{"formula": "WF₆/m-HfO₂(001) (clean surface)", "case": "coverage 0.95 per nm², intact", "xc": "r²SCAN+rVV10", "remark": "the surface is metastable, as it has a lower form; at best metastable, as a reacted form is lower in r2SCAN+rVV10; a bond of the surface opens", "surface preparation energy (distortion to the adsorption geometry) [eV]": 6.46, "adsorbate deformation energy [eV]": 6.13, "interaction energy (E_int) of the distorted fragments, adsorbate and surface [eV]": -16.31, "nonlocal vdW term of the adsorption energy [eV]": -0.57}
{"formula": "low-cristobalite SiO₂ (101) facet terminated by single silanols at 4.9/nm²", "case": "O atom (in Cl2HHfO2; bonded to O and Hf; accepting an H bond from O) of the adsorbed product of the step O-HfCl3* + H2O2 → O-HfCl2(OOH)* + HCl (earlier: HfCl4 binds at O-H and loses Cl as HCl), coverage 0.61 per nm²", "xc": "r²SCAN on r²SCAN+rVV10 geometries", "remark": "the product may have lower forms; less sure, as electrons probably drifted into a level that the hole pulls down", "Q_Bader of O (final state, incl. core-hole charge) [e]": -0.26, "increase in the adsorbate's Bader electron population with the core hole (an overestimate of the charge transfer)": 0.18}
{"formula": "amorphous InGaZnO₄", "case": "O atom (bonded to 2 In and 1 Ga; 3.36 Å from the defect) at an O vacancy holding two H (charge +2; as one H on metal and a hydroxyl; the missing O was bonded to 1 In, 1 Ga and 1 Zn; nearest metals Ga at 1.8 Å, In at 2.4 Å, Zn at 2.5 Å, Zn at 3.0 Å and Ga at 3.6 Å)", "xc": "HSE06 on r²SCAN geometries", "remark": "such values missed their lab check; a learned potential made the glass", "¹⁷O quadrupolar coupling constant C_Q [MHz]": 6.74}
{"formula": "amorphous In-Ga-Zn oxide (In:Ga:Zn = 1:3:6)", "case": "Ga atom (neighbours O at 1.84, 1.87 and 1.91 Å; H at 1.57 Å; nearest metal Ga at 2.98 Å; 1.57 Å from the defect) at interstitial H (charge -1; as H on metal; nearest metals Ga at 1.6 Å, In at 2.4 Å, Zn at 2.9 Å, Ga at 2.9 Å and Ga at 3.0 Å)", "xc": "r²SCAN", "remark": "not checked against measurements; a learned potential made the glass; usually not the lowest form at this charge; without the cell's charged background, about 0.2 eV higher per unit of positive charge; with the core hole its sign may differ", "ΔE_B(Ga 1s, initial state) with respect to the pristine-film Ga average [eV]": 0.33, "initial-state Ga 1s core-level binding energy shift relative to the same atom in the defect-free structure [eV]": -0.18}
{"formula": "amorphous In-Zn oxide (In:Zn = 2:1)", "case": "O atom (bonded to 3 In and 1 Zn at 1.94 to 2.26 Å), defect-free, quenched sample 1", "xc": "HSE06 on r²SCAN geometries", "remark": "such values missed their lab check; a learned potential made the glass", "¹⁷O quadrupolar coupling constant C_Q [MHz]": 2.78}
{"formula": "gaseous Mo(CO)2(CNMe)", "case": "name: dicarbonyl(methyl isocyanide)molybdenum", "xc": "ωB97M-V//ωB97X-D3(BJ)", "anion relaxation energy (E_relaxed − E_neutral geometry) [eV]": -0.17}
{"formula": "NiAl (CsCl prototype), Σ3 (112)[1-10] symmetric tilt grain boundary, Ru on Ni site", "case": "one solute atom per 0.80 nm²", "xc": "GGA-PBEsol", "remark": "not checked against measurements", "solute-induced change in the work of separation per solute atom in the Rice-Wang model, lowest-energy site on either fracture surface (negative = embrittling) [eV]": 0.03}
{"formula": "gaseous IrMe(CO)", "case": "name: carbonyl(methyl)iridium", "xc": "ωB97X-D3(BJ)", "charge on the Ir atom from Hirshfeld population analysis (HPA) [e]": 0.11, "total Hirshfeld charge of the methyl group [e]": -0.05, "Hirshfeld charge on the CO ligand [e]": -0.06}
{"formula": "H-terminated Si(111) (one H per top-layer Si atom)", "case": "F atom (in ClF, which has no bond to the surface; bonded to Cl) of reacted ClF3 (split into ClF (with no bond to the surface) and 2 × F (on Si)), coverage 0.87 per nm²", "xc": "r²SCAN on r²SCAN+rVV10 geometries", "remark": "other products may be lower", "ground-state partial charge on F from Bader analysis [e]": -0.43}
{"formula": "dissociative attachment (e + CN → N + C⁻, gas phase)", "case": "parent molecule: cyano radical", "xc": "ωB97M-V//ωB97X-D3(BJ)", "remark": "not checked against measurements", "thermochemical onset at 0 K [eV]": 6.14}
{"formula": "isolated system of one neutral helium atom and one neutral rubidium atom", "case": "lowest electronic state found, head-on collision, by centre-of-mass energy", "xc": "scalar-relativistic MP2", "remark": "not checked against measurements", "distance of closest approach r_0 at E = 1000 eV [Å]": 0.2452, "distance of closest approach r_0 at E = 3000 eV [Å]": 0.1396}
{"formula": "bond-breaking step that turns adsorbed SiClI₂ into adsorbed SiI₂ plus chlorine adatom on Co/Si-terminated CoSi₂(110)", "xc": "rev-vdW-DF2", "remark": "not checked against measurements; an adsorbate has partly split", "ΔE of reaction with adsorbates at infinite separation [eV]": 0.03}
{"formula": "beta-trisilicon tetranitride", "sg": "#176", "case": "Nᵢ, charge +1, on the N site with 3 Si at 1.73 Å, atom: N with 1 N at 1.24 Å and 2 Si at 1.77 to 1.86 Å, part of the defect", "xc": "r²SCAN", "ground-state q_Bader(N) [e]": -0.89}
{"formula": "the gas-phase dissociation c-C2H4O⁺ → C2H3O (SMILES [CH]1CO1) + H⁺", "case": "parent molecule: ethylene oxide", "xc": "ωB97M-V//ωB97X-D3(BJ)", "remark": "not checked against measurements", "ΔE_diss(0 K) [eV]": 7.45}
{"formula": "bare C54-phase TiSi₂(001)", "case": "F atom (bonded to Ti of the surface; one of 3 alike) of reacted hexafluorobutadiene (split into C4F3 (on Si and Ti) and 3 × F (on Ti)), coverage 0.64 per nm²", "xc": "PBEsol ΔSCF on r²SCAN+rVV10 geometries", "remark": "not checked against measurements; the thin slab distorts; the surface is metastable, as it has a lower form; other products may be lower", "F 1s core-electron binding energy (CEBE) shift vs. isolated C₄F₆ (F attached to C, 1.31 Å from the adjacent heavy atom), with the work function of the surface without adsorbate added [eV]": -7.31}
{"formula": "clean tungsten (110) surface", "case": "tetrakis(ethylmethylamido)hafnium adsorbed on a full inhibitor layer of acetic acid (bound by AcOH → C2H3O2* + ½ H2; 7.4 per nm²), 1.48 nm² cell", "xc": "optB88-vdW//r²SCAN+rVV10", "remark": "not checked against measurements", "energy of molecular adsorption, with negative values meaning bound [eV]": -0.89}
{"formula": "fluorosilicate glass (SiOF) with 7% F (modelled as Si36F8O68)", "case": "one HCl molecule", "xc": "transition-state theory on r²SCAN+rVV10", "remark": "not checked against measurements; the glass is a bond-switching model; may hold only below about 10^5 Pa; uncertain by an order of magnitude or more; a real film may be far more permeable", "decadic logarithm of the gas permeability coefficient in mol/(m s Pa), low-concentration limit, 25 °C, median of 5 model cells": -25.9}
{"formula": "the gas-phase reaction CH2NH → HCN + H2", "xc": "r²SCAN+rVV10//PBE0-D3(BJ)", "remark": "the same calculation in ωB97M-V missed its lab check on main-group barriers", "enthalpy barrier at 298 K for one step [kJ/mol]": 382.7}
{"formula": "an isolated pair of neutral Mn and Tc atoms", "case": "lowest electronic state found, spin-unrestricted", "xc": "scalar-relativistic r²SCAN", "net number of unpaired spins at a separation of 1.2 Å": 2, "net number of unpaired spins at a separation of 1.3 Å": 2, "net number of unpaired spins at a separation of 1.4 Å": 2, "net number of unpaired spins at a separation of 1.5 Å": 2, "net number of unpaired spins at a separation of 1.6 Å": 2}
{"formula": "Al(111)/wz-Al₀.₆₇Sc₀.₃₃N(0001)/Al(111) heterostructure under short-circuit conditions", "case": "8 cation planes thick, ordered alloy with zigzag chains of the rarer cation, fcc Al strained to fit the film, abrupt single-domain model, with 1/3 O added for each outermost cation at its top interface, polarized away from the top interface", "xc": "RPBE on r²SCAN+rVV10 geometries", "remark": "not checked against measurements; an electrode reconstructed", "through-thickness electric field in the film (positive along P, negative against it) [MV/cm]": -4.9}
{"formula": "adsorbate-free Ru(0001)", "case": "reacted WOCl4 (split into Cl3OW (on Ru) and Cl (on Ru)), coverage 0.99 per nm²", "xc": "r²SCAN on r²SCAN+rVV10 geometries", "remark": "other products may be lower", "WF after adsorption [eV]": 5.13}
{"formula": "Sb/1H-WSe₂ free-standing monolayer with a four-Se vacancy cluster made of two adjacent empty columns (one Sb atom)", "xc": "r²SCAN+rVV10", "remark": "this method missed its lab check", "maximum binding energy over all sites, relative to the free atom (positive = bound) [eV]": 3.23, "energy of the transition state for crossing the sheet, with the free atom as zero [eV]": -1.62, "energy change on moving one Sb atom from the bulk to its most stable site [eV]": -0.44, "transition-state energy of through-layer migration, bulk antimony as reference [eV]": 1.17, "energy of the most strongly bound site measured from the adatom state on the pristine sheet [eV]": -2.98, "transition-state energy for passing through the sheet, relative to an adatom on the pristine sheet [eV]": -1.37}
{"formula": "loss of H⁺ from gas-phase SiH₃SiH⁺ leaving neutral Si(SiH₃)", "xc": "ωB97M-V//ωB97X-D3(BJ)", "remark": "not checked against measurements", "ΔE_diss(0 K) [eV]": 8.44}
{"formula": "pristine AlN (10-10) facet", "case": "surface Al atom (bonded to 3 N, and to O of the adsorbate; level with the adsorbate-free surface's top heavy atom) beside intact adsorbed MoO2Cl2, coverage 1.08 per nm²", "xc": "HSE06 ΔSCF on r²SCAN+rVV10 geometries", "remark": "its lab check passed, but had no case like this; partly dissociated, with a bond stretched by over 18%; its calibration, in a metal, may not carry over; at best metastable, as a reacted form is lower", "Al 2p3/2 core-level binding energy (CLBE, from the surface's pre-adsorption vacuum level, aligned to one measured peak) [eV]": 77.75}